Task: estimate the PBEsol result for a (001) slab of tetragonal Tl2PbBi (P4mm, no. 99).
Answer: surface energy 0.27 J/m²